We ran LAK on r2SCAN geometries on an O atom (neighbours Ga at 1.88 Å (which has 3 O), Ga at 1.89 Å (4 O), In at 2.19 Å (5 O); 2.31 Å from the defect) at an O vacancy holding one H (charge 0; as H on metal; the missing O was bonded to 1 In and 3 Ga; nearest metals Ga at 1.9 Å, Ga at 2.1 Å, In at 2.3 Å, Ga at 2.3 Å and In at 3.5 Å) in a-In-Ga-O (cation ratio In:Ga = 1:5) (remark: a learned potential made the glass; it may ionize in a larger cell; this form is never the stable one in HSE06) and found that its integrated s spin density within the atom's PAW sphere is 0.008 electrons and its p-electron spin moment of the atom within its PAW sphere is 0.043 electrons.
When Ir(PF3)4 adsorbed on Si-terminated IrSi(011) (axes b < a < c) is calculated with rev-vdW-DF2 (remark: some starts fell apart, so it may be short-lived), the shortest adsorbate-to-substrate Ir–Si bond distance is 2.54 Å, the shortest bond between an Ir atom of the adsorbate and an Ir atom of the surface is 3.03 Å, the shortest adsorbate-to-substrate P–Ir bond distance is 2.34 Å, the largest Ir-P bond length inside the adsorbate is 2.49 Å and the largest F-P bond length inside the adsorbate is 1.76 Å.
When an O atom (bonded to H and C; donating an H bond to O) of intact adsorbed acetylacetone (enol) on pristine GaAs (110) facet (adsorbed at a surface density of 0.74 × 10¹⁴ per cm²) is calculated with HSE06 ΔSCF on r2SCAN+rVV10 geometries (remark: not checked against measurements; less sure, as electrons probably drifted into a level that the hole pulls down), the core-level O 1s binding-energy shift (relative to O bonded to H and C in gaseous Hacac) is 0.11 eV.
When the electron-attachment-induced cleavage of vapor-phase TiF2(OH) into neutral TiF(OH) and the atomic fluorine anion is calculated with PBE0-D3(BJ)//ωB97X-D3(BJ) (remark: not checked against measurements), the thermodynamic energy threshold E_thr at 0 K is 3.01 eV.
When (ethylcyclopentadienyl)(pyrrolyl)ruthenium adsorbed on a full inhibitor layer of acetic acid (bound by AcOH + OH* → C2H3O2* + H2O; 3.4 per nm²), less one molecule per cell, on amorphous SiO2 film surface with an areal OH density of 4.1/nm² (surface cell area 1.45 nm²) is calculated with transition-state theory on optB88-vdW//r2SCAN+rVV10 (remark: not checked against measurements; one patch of a glass that a learned potential made; the slab has a lower form; with estimated vibrations), the Arrhenius activation energy of molecular desorption at 250 °C is 1.19 eV, the log10 of the molecular desorption rate constant in s⁻¹ at 150 °C is 3.7, the log10 of the molecular desorption rate constant in s⁻¹ at 250 °C is 6.4 and the log10 of the molecular desorption rate constant in s⁻¹ at 350 °C is 8.3.
When an O vacancy holding one H in amorphous InGaZnO4 (cooled at 3 K/ps) (mean over sites) is calculated with DD-PBE0 (remark: a learned potential made the glass; not checked against measurements; leaves out levels buried in the valence band, so may be too shallow; some of its traps are shallow in r2SCAN, and may ionise in a larger cell), the Ed − EC (filled KS defect level), q = -1 is -1.89 eV.
When the reaction O-H* + MoO2Cl2 → O-MoO2Cl* + HCl at a full inhibitor layer of hexafluoroacetylacetone (enol) (bound by Hhfac + OH* → C5HO2F6* + H2O; 2.7 per nm²) on amorphous Al2O3 with 7.2 OH per nm² (1.11 nm² cell) is calculated with r2SCAN+rVV10 (remark: not checked against measurements; one patch of a glass that a learned potential made; the slab has a lower form), the transition-state energy relative to the separated reactants is 0.68 eV, the surface reaction barrier starting from the adsorbed state is 1.17 eV, the energy of the adsorbed products relative to the separated reactants is 0.16 eV and the E(separated products) − E(separated reactants) is 0.29 eV.
When a substitutional N impurity at the O site in ferroelectric orthorhombic HfO2 (charge +2, spin 1/2, on the O site with 3 Hf at a mean 2.10 Å, about C1 symmetry, nucleus: Hf with 6 O at 2.05 to 2.20 Å and 1 N at 2.20 Å, 2.2 Å from the atom with the most spin) is calculated with PBEsol on HSE06 geometries (remark: the electron may be partly the host's own), the spin density integrated over the atom's Voronoi cell is -0.006 electrons.